At the r²SCAN level, a neutral C vacancy in Ti2CGe MAX phase (P63/mmc) (32-atom cell) shows a D(E) averaged from about 0.4 eV below to about 0.4 eV above EF of 0.472 states/eV per atom. At the PBEsol level, a neutral Ge vacancy in Pt2GeSi (Pmc21) (32-atom cell) shows a D(E) averaged from about 0.4 eV below to about 0.4 eV above EF of 0.251 states/eV per atom. According to LDA (VWN), a neutral Al-on-Mo antisite in Ti2MoAl (Fm-3m) (32-atom cell) has a D(E) averaged from about 0.4 eV below to about 0.4 eV above EF of 0.644 states/eV per atom. According to PBEsol, the neutral oxygen interstitial (O_i) in Cu3Ge (P-6m2) (supercell of 36 atoms) has a D(E) averaged from about 0.4 eV below to about 0.4 eV above EF of 0.275 states/eV per atom. According to LDA, silver replacing gold (Ag_Au) in A15 AuTi3 (25% Ag substitution) has a D(E) averaged from about 0.4 eV below to about 0.4 eV above EF of 1.179 states/eV per atom. At the revPBE level, neutral silicon on the iron site (Si_Fe) in CoFeLa2Si2 (P-4m2) (supercell of 24 atoms) shows a D(E) averaged from about 0.4 eV below to about 0.4 eV above EF of 0.671 states/eV per atom, a spin polarisation near the Fermi level of 4.56 %, a total spin magnetic moment of the cell of 0.508 μ_B and a largest atomic spin magnetic moment of 0.124 μ_B. At the LAK level, bromine replacing sulfur (Br_S) (next to 3 Nb) in NbS4Sn (P-3m1) (substitution level 1/16) shows a D(E) averaged from about 0.4 eV below to about 0.4 eV above EF of 0.279 states/eV per atom. According to vdW-DF-cx, BaGe5 (Imma) has a D(E) averaged from about 0.4 eV below to about 0.4 eV above EF of 0.281 states/eV per atom. At the LDA level, orthorhombic PdS2 (Pbca) shows a D(E) averaged from about 0.4 eV below to about 0.4 eV above EF of 0.182 states/eV per atom. At the optB88-vdW level, O6Ti3Y (R3) (remark: doubtful: the run may have ended in a false, metastable or unconverged electronic or spin state) shows a D(E) averaged from about 0.4 eV below to about 0.4 eV above EF of 0.625 states/eV per atom, a spin polarisation near the Fermi level of 38.46 % and a largest atomic spin magnetic moment of 0.774 μ_B. At the r²SCAN level, germanium replacing tin (Ge_Sn) in A15 SnZr3 (Pm-3n) (substitution level 1/8) shows a D(E) averaged from about 0.4 eV below to about 0.4 eV above EF of 1.208 states/eV per atom. As measured, MnTe (P63/mmc) has an ordered moment of 5 μB (NiAs type, for Mn). At the PBEsol level, alpha-MnTe (P63/mmc) (remark: not the ground state) shows a D(E) averaged from about 0.4 eV below to about 0.4 eV above EF of 0.739 states/eV per atom, a spin polarisation near the Fermi level of -13.26 % and a largest atomic spin magnetic moment of 3.749 μ_B. According to PBE, Ni3AgCu2Sn2 (Cmmm) has a D(E) averaged from about 0.4 eV below to about 0.4 eV above EF of 0.529 states/eV per atom. According to r²SCAN, Mo2Si8TaZr (C222) has a D(E) averaged from about 0.4 eV below to about 0.4 eV above EF of 0.311 states/eV per atom. At the LDA level, a neutral molybdenum vacancy (V_Mo) in tetragonal MoO2 (supercell of 24 atoms) shows a D(E) averaged from about 0.4 eV below to about 0.4 eV above EF of 0.629 states/eV per atom, a spin polarisation near the Fermi level of 14.78 %, a total spin magnetic moment of the cell of 5.688 μ_B and a largest atomic spin magnetic moment of 1.228 μ_B. According to LDA, a neutral silver vacancy (V_Ag) in CsCl-type AgY (supercell of 32 atoms) has a D(E) averaged from about 0.4 eV below to about 0.4 eV above EF of 0.906 states/eV per atom. According to LAK, Rh3Te4 (C2/m) has a D(E) averaged from about 0.4 eV below to about 0.4 eV above EF of 0.457 states/eV per atom. According to r²SCAN, neutral aluminum on the nickel site (Al_Ni) in Al3NiRu (I4mm) (supercell of 25 atoms) has a D(E) averaged from about 0.4 eV below to about 0.4 eV above EF of 0.194 states/eV per atom. According to PBEsol, In2NSb (P-4m2) has a D(E) averaged from about 0.4 eV below to about 0.4 eV above EF of 0.443 states/eV per atom. At the PBEsol level, Zr substituting for Ti in TiMo2 (Fmmm) (25% Zr) shows a D(E) averaged from about 0.4 eV below to about 0.4 eV above EF of 0.943 states/eV per atom. According to PBEsol, oxygen replacing nitrogen (O_N) in Ga2NP (R3m) (substitution level 1/7) has a D(E) averaged from about 0.4 eV below to about 0.4 eV above EF of 0.106 states/eV per atom. At the GFN1-xTB (tight binding) level, Si3CGe2 (P3m1) shows a D(E) averaged from about 0.4 eV below to about 0.4 eV above EF of 0.104 states/eV per atom. At the PBEsol level, aluminum replacing germanium (Al_Ge) (next to 4 Ge) in Ge3Sn (P-4m2) (8.33% Al substitution) shows a D(E) averaged from about 0.4 eV below to about 0.4 eV above EF of 0.205 states/eV per atom. At the r²SCAN level, TiS (P63/mmc) shows a D(E) averaged from about 0.4 eV below to about 0.4 eV above EF of 0.612 states/eV per atom. At the PBEsol level, C15 CaRh2 shows a D(E) averaged from about 0.4 eV below to about 0.4 eV above EF of 1.074 states/eV per atom. According to SCAN, bismuth replacing tungsten (Bi_W) in N4Ta3W (P-6m2) (substitution level 1/4) has a D(E) averaged from about 0.4 eV below to about 0.4 eV above EF of 0.116 states/eV per atom. According to PBEsol, Si4Ta2TiW (Pmm2) has a D(E) averaged from about 0.4 eV below to about 0.4 eV above EF of 0.473 states/eV per atom. At the vdW-DF-C09 level, MoTaTe4 (P-6m2) shows a D(E) averaged from about 0.4 eV below to about 0.4 eV above EF of 0.434 states/eV per atom. At the PBE level, iron on a lattice site (Fe_Ag) in Ag (6.25% Fe substitution) shows a D(E) averaged from about 0.4 eV below to about 0.4 eV above EF of 0.451 states/eV per atom, a spin polarisation near the Fermi level of -39.91 %, a total spin magnetic moment of the cell of 2.887 μ_B and a largest atomic spin magnetic moment of 3.071 μ_B. At the r²SCAN level, MoSi2-type CuHf2 (at a (001) biaxial strain of -1%) shows a D(E) averaged from about 0.4 eV below to about 0.4 eV above EF of 0.496 states/eV per atom. At the PBE level, a neutral antimony vacancy (V_Sb) in AlInPSb (R3m) (supercell of 28 atoms) shows a D(E) averaged from about 0.4 eV below to about 0.4 eV above EF of 0.337 states/eV per atom. According to PBE, a neutral hafnium vacancy (V_Hf) in CHf2N (R-3m) (supercell of 52 atoms) has a D(E) averaged from about 0.4 eV below to about 0.4 eV above EF of 0.188 states/eV per atom.